Task: estimate the DD-PBE0 + transition-state theory with r²SCAN prefactors result for V_O in a-InGaZnO4 (sample #7, 168 atoms) (remark: a learned potential made the glass; not checked against measurements; corrected for the glass's own relaxation).
Answer: log10 of the defect's diffusivity in cm²/s (at 100 °C, Fermi level at the conduction band minimum, with trapping at charge 0) -24.6, log10 of the defect's diffusivity in cm²/s (at 200 °C, Fermi level at the conduction band minimum, with trapping at charge 0) -19.4, log10 of the defect's diffusivity in cm²/s (at 300 °C, Fermi level at the conduction band minimum, with trapping at charge 0) -16.0 and log10 of the defect's diffusivity in cm²/s (at 400 °C, Fermi level at the conduction band minimum, with trapping at charge 0) -13.7